Computed values

crystal	symmetry	expt.	theory	result
Sr3LaCr2O8	Amm2	-	r2SCAN+U	electron effective mass for density of states calculations 8.8 m_0; N_c at room temperature 6.6e+20 per cm³; gap to the next-higher conduction band in the same spin channel 1.79 eV; hole effective mass 2.7 m_0; hole DOS effective mass 8.0 m_0; valence-band effective DOS at room temperature 5.7e+20 per cm³
ZrBe5	P6/mmm	-	r2SCAN meta-GGA	CIE 1976 lightness 75; color coordinate a* 1; CIELAB yellow-blue coordinate b* 1; chroma in the CIE L*a*b* colour space 1
4H-gold	-	-	r2SCAN meta-GGA	stiffness matrix element C11 196 GPa; stiffness matrix element C12 148 GPa; stiffness matrix element C13 128 GPa; stiffness matrix element C33 186 GPa; stiffness matrix element C44 13.8 GPa
FeV5Te12	P21/m	-	r2SCAN+rVV10	m(Fe) 2.46 μB
α-silicon nitride	P31c	Young's modulus 310 GPa (α, ceramic), Poisson's ratio 0.26 (α), density 3.185 g/cm³ (α, x-ray diffraction), bulk modulus 228.5 GPa (α); Si3N4 (β, P63/m): shear modulus 123 GPa	r2SCAN meta-GGA	modulus of rigidity 145 GPa; Young modulus 362 GPa; Poisson ratio 0.25; ρ 3.19 g cm⁻³; incompressibility K 240 GPa; A^U 0.08
Mg2Ga2SeS4	P-3m1	-	r2SCAN+rVV10	nearest-neighbour bond length d(Ga–S) 2.18 Å; nearest-neighbour bond length d(Mg–S) 2.53 Å; nearest-neighbour bond length d(Mg–Se) 2.70 Å
Y2HfS5	Pnma	-	HSE06 hybrid DFT	theoretical band gap E_g 2.05 eV
ordered PbTe0.5Se0.5	R-3m	-	r2SCAN+rVV10	electron effective mass 0.17 m_0
C6H8NO3P	P21	-	r2SCAN+rVV10	theoretical band gap E_g 4.24 eV
LaAgIn2	Cmcm	-	r2SCAN meta-GGA	abs. cross section per particle volume (small sphere in water, 400–700 nm) 15 μm²/μm³; abs. cross section per particle volume (small sphere in water, 700–1350 nm) 4.2 μm²/μm³
TiPtGa2	Cmcm	-	r2SCAN meta-GGA	abs. cross section per particle volume (small sphere in water, 400–700 nm) 12 μm²/μm³; abs. cross section per particle volume (small sphere in water, 700–1350 nm) 4.4 μm²/μm³
KCu3P3O8F6	C2/c	-	r2SCAN+U	n(O 2p) per atom summed over filled states 5.1; band center ε_2p − E_VBM of occupied O states -3.17 eV; n(F 2p) per atom summed over filled states 5.6; band center ε_2p − E_VBM of occupied F states -4.70 eV